DFT results

With r2SCAN, we obtain for RbCrIO6 in C2 an effective mass of holes in the b direction of 4.8 m_0 and a hole mass along the a-axis of 12 m_0.
Calculations on Fe5Pd6Pt in Immm, #71 with r2SCAN yield an enthalpy of formation of -0.15 eV per atom.